{"formula": "OH-terminated α-cristobalite SiO2(101) with 4.9 single Si-OH groups per nm²", "case": "band of the Si-O stretch of OH bonded to Si (the higher in wavenumber of 2 such; one mode per cell) at the reacting site after the step O-SiMe3* + SiH2(NEt2)2 → O-SiH2(NEt2)* + SiMe3(NEt2) (earlier: SiMe3(NMe2) binds at O-H and loses NMe2 as HNMe2), 1.6 nm² surface cell", "xc": "r2SCAN+rVV10", "remark": "such values missed their lab check in r2SCAN+rVV10; the product may have lower forms", "harmonic wavenumber [cm^-1]": 968, "ν̃_harm with H replaced by ²H [cm^-1]": 961}